BaSrPdGa [R3m], at 2 GPa / PET-MAD-S 1.6 (machine-learned potential) / lowest zone-center optical phonon frequency (negative if imaginary) 59.21 cm⁻¹
Pt2CuGa2 [P-3m1] / DFT-HSE06 / E_form -0.59 eV/atom
Al3P2Sb [P3m1], -1.6% strain applied along the [11-20] axis / DFT-r2SCAN (remark: without LO-TO splitting) / highest-frequency Γ mode without LO–TO splitting 443 cm⁻¹
Nb5MoN6 [P-6m2] / DFT-HSE06 (remark: doubtful: it includes the strain energy of another functional's geometry) / E_form -1.05 eV/atom
Ir3Co2Ti3 [P-62m] / DFT-PBEsol / lowest zone-center optical phonon frequency (negative if imaginary) 86.62 cm⁻¹
Al2InNSb2 [Cm], in the InGa2NSb2 lattice / DFT-r2SCAN / electronic DOS in a window of about ±0.2 eV centered on the Fermi energy 0.152 states/eV per atom
ScInAg2O4 [P-3m1] / DFT-PBEsol / G_H 35.49 GPa / E_VRH 97.67 GPa / c11 191.2 GPa / c12 71.89 GPa / c13 90.99 GPa
ReNb2ZrS8 [P3m1], (0001) biaxial strain, ε_∥ = +1.6%, ε_⊥ = 0 / vdW-DF (remark: doubtful: a missing or small moment may come from starting with too little spin, or none) / maximum spin magnetic moment on a single atom 0.006 μ_B
AlCo2FeC [P4/mmm], (100) biaxial strain, ε_∥ = +2%, ε_⊥ = 0 / DFT-r2SCAN / lowest zone-center optical phonon frequency (negative if imaginary) 86.47 cm⁻¹
CrCdF6 [R-3] / vdW-DF-cx / total magnetic moment per atom 0.25 Bohr magnetons per atom
ZrSc2N2 [Immm] / DFT-PBEsol / E_form -1.66 eV/atom
Ag2CdVTe4 [I-42m], -0.5% uniaxial strain along [001] / DFT-HSE06 / V/N 32.3 A^3/atom